{"compound": "Zr4NiSi4 (zirconium nickel silicide)", "space_group": "C2/m, #12", "method": "r²SCAN", "unscreened Drude plasma frequency ħω_p [eV]": 3.15, "minimum principal-axis bare plasma energy ħω_p,min [eV]": 2.74, "lowest bulk plasmon energy [eV]": 18.36, "αs (opaque sample) [%]": 47, "VLT (10 nm film) [%]": 24, "spectral extent of optical hyperbolicity [eV]": 0.00}
{"compound": "intermetallic Nb2Pd", "space_group": "Fmmm, #69", "method": "r²SCAN", "unscreened Drude plasma frequency ħω_p [eV]": 5.97, "minimum principal-axis bare plasma energy ħω_p,min [eV]": 5.22, "lowest bulk plasmon energy [eV]": 11.14, "negative of the ratio of the real to the imaginary part of the permittivity at 633 nm": 0.32, "αs (opaque sample) [%]": 34, "VLT (10 nm film) [%]": 16}